Calculated properties

| Crystal | Case | Theory | Remark | Co-adsorption energy of both molecules before reaction (negative if bound) [eV] | Reaction energy (from the separated reactants to the separated products) [eV] | Reaction energy (from the separated reactants to the separated products, at the best site found) [eV] | Reaction energy (from the separated reactants to the adsorbed products, before desorption) [eV] | Desorption energy of both gaseous products [eV] |
|---|---|---|---|---|---|---|---|---|
| OH-covered amorphous SiO₂ (4.1 nm⁻²) | etch step (*O)SiF3 + HF(g) + H2O(g) → *OH + H2O(g) + SiF4(g) (HF breaking the last Si-O back bond, with H2O as the proton's relay; once the site has reacted with 2 HF), Si site with initial d(Si–F) = 1.57, 1.57, 1.57 Å and d(Si–O) = 1.59 Å, 1.45 nm² supercell | r²SCAN+rVV10 | not checked against measurements; one patch of a glass that a learned potential made; one site of one small amorphous model; the surface is metastable, as it has a lower form | -1.55 | -0.07 | -0.13 | -1.12 | 1.05 |